Computed values

* the reaction cyclo[C(CHCH3)CHCHCHCH]* → cyclo[C(CHCH2)CHCHCHCH]* + H* on Al-terminated NiAl(100): optB88-vdW//rev-vdW-DF2 (remark: not checked against measurements) reaction energy (each species adsorbed separately) -0.42 eV
* H-covered Si<sub>0.5</sub>Ge<sub>0.5</sub>(100) surface (2×1, 1 H on each dimer atom), etch step (*Si)SiH3 → *SiH + SiH2(g) (SiH2 leaving; once the site has reacted with 2 H2), at the Si coordinated before reaction to three H (1.48, 1.49, 1.49 Å) and one Si (2.35 Å), the 1.48 Å and 2.35 Å bonds breaking, 1.22 nm² cell: HSE06-D3(BJ)//r2SCAN+rVV10 (remark: r2SCAN+rVV10 missed its lab check on desorption; may include the relief of strain in an etched pit; one random arrangement of the alloy) reaction energy (to the separated products) 2.91 eV
* otherwise adsorbate-free Si(001)-(2×1), reaction GeCl3* → GeCl2* + Cl* (decomposition of an adsorbed fragment; the group's Cl moves to a surface Si atom that is two bonds from its site, and its Ge atom bonds to a surface Si atom that is two bonds from its site) at the two atoms of one dimer (Si-GeCl3 and Si-Cl), 2.36 nm² surface cell: RPBE//r2SCAN+rVV10 (remark: not checked against measurements; the path was followed in a higher electronic state; the surface rearranged as it relaxed) reaction energy -0.82 eV
* reaction Ti(N(CH3)2)2* → Ti(CH3NCH2)(N(CH3)2)* + H* on Si/Ti-terminated Ti5Si3(0001): RPBE//rev-vdW-DF2 (remark: this method puts whole depositions too far uphill; the program warned about an electronic state) reaction energy (each species adsorbed separately) -1.53 eV
* dissociation of adsorbed SiH<sub>2</sub>Cl<sub>2</sub> into adsorbed SiHCl<sub>2</sub> and H on the Si-terminated C54-TiSi<sub>2</sub>(111) surface precovered with 1.7 C<sub>6</sub>H<sub>6</sub>/nm², surface cell area 1.82 nm²: RPBE//rev-vdW-DF2 (remark: not checked against measurements; it may split as it lands) reaction energy (each species adsorbed separately) -0.56 eV
* Al<sub>3</sub>O<sub>3</sub>N in the amorphous state, reaction Al-O + NH3 → Al-NH2 + H-O of one molecule with one Al-O bond, lowest value found among bonds of this type: PBE0-D3(BJ) on r2SCAN+rVV10 geometries (remark: the same calculation in r2SCAN+rVV10 missed its lab check on reaction energies; a learned potential made the glass; the search is unsure in glasses with a metal; the attacked bond doesn't fully break) reaction energy (from the free gas and the empty glass, negative if favourable) -0.13 eV
* elementary step AlH<sub>2</sub>(CH<sub>3</sub>)* → AlH(CH<sub>3</sub>)* + H* at the Al/Ru-terminated (110) surface of RuAl: r2SCAN+rVV10//rev-vdW-DF2 (remark: this method puts whole depositions too far uphill; a bond is so stretched that an adsorbate may be little more than its pieces; the slab's lower magnetic state isn't used) reaction energy (each species adsorbed separately) -0.01 eV
* surface reaction Mo(HBr)(NH)Br<sub>3</sub>(ads) → Mo(NH)Br<sub>3</sub>(ads) + HBr(ads) on Mo/N-terminated β-Mo<sub>2</sub>N(001): RPBE//rev-vdW-DF2 (remark: this method puts whole depositions too far uphill; the program warned about an electronic state) reaction energy (each species adsorbed separately) -0.04 eV